Computed values

Crystal, Space group, Case, Functional, Remark, Fraction of the adsorbate-free film's ballistic conductance along the same lattice direction
NiSi, Pnma, "self-supporting film (orientation (001), thickness 0.84 nm), 12 atomic layers thick, terminated on each side by Si 0.59 Å above the next Ni plane before relaxation, ordered top-side F adsorption at 5.9×10¹⁴ atoms/cm², [010] transport at 300 K", PBEsol on rescaled r²SCAN geometries, not checked against measurements; for the clean film: a slightly lower magnetic state may exist, 0.932
MoSi2, I4/mmm, "self-supporting film (orientation (001), thickness 0.78 nm), 6 atomic layers thick, terminated on each side by Si 1.29 Å above the next Mo plane before relaxation, ordered top-side N adsorption at 9.7×10¹⁴ atoms/cm², [110] transport at 300 K", DFT (r2SCAN), not checked against measurements; for the clean film: very sensitive to the Fermi level, 1.84
NbAs, I4_1md, "self-supporting film (orientation (001), thickness 0.59 nm), 4 atomic layers thick, inequivalent surfaces, Nb-terminated top covered by an ordered chlorine overlayer at 8.3 atoms nm⁻², T = 300 K, current ∥ the more conductive in-plane ⟨100⟩ axis", DFT (r2SCAN), "not checked against measurements; for the clean film: magnetic here, unlike the bulk, perhaps spuriously", 2.30
Ir, Fm-3m, "self-supporting film (orientation (110), thickness 1.09 nm), thickness: 8 atomic layers, top-side adsorbate: ordered O at 9.5 atoms/nm², temperature: 300 K, transport direction: [001]", PBEsol on rescaled r²SCAN geometries, not checked against measurements; for the clean film: a lower magnetic state may have been missed; for the clean film: functionals differ widely on its moments, 0.757
Rh, Fm-3m, "self-supporting film (orientation (111), thickness 1.1 nm), thickness: 5 atomic layers, top-side adsorbate: ordered Cl at 8 atoms/nm², temperature: 300 K, transport direction: [1-21]", DFT (r2SCAN), "not checked against measurements; the adsorbed atoms are so close that they probably repel and overlap; for the clean film: magnetic here, unlike the bulk, perhaps spuriously; for the clean film: functionals differ widely on its moments", 0.887
MoP, P-6m2, "self-supporting film (orientation (0001), thickness 0.8 nm), conduction along [11-20] at 300 K, ordered array of 5.5 nitrogen adatoms per nm² on the upper face of 5 atomic layers ending in molybdenum on both sides", RPBE on rescaled r²SCAN geometries, not checked against measurements; for the clean film: functionals differ widely on its moments, 0.408
TiSi2, Fddd, "free-standing 1.07 nm thick (001) film, with a the shortest axis and c the longest, 5 atomic layers, with 5.1 O atoms/nm² adsorbed in an ordered layer on the top face, 300 K, current along [100]", PBEsol on rescaled r²SCAN geometries, not checked against measurements; for the clean film: functionals differ widely on its moments, 0.951
NiAl, Pm-3m, "self-supporting film (orientation (100), thickness 0.72 nm), conduction along [010] at 300 K, ordered array of 6.1 fluorine adatoms per nm² on the upper face of 5 atomic layers ending in aluminum on both sides", DFT (r2SCAN), not checked against measurements; for the clean film: a slightly lower magnetic state may exist, 0.632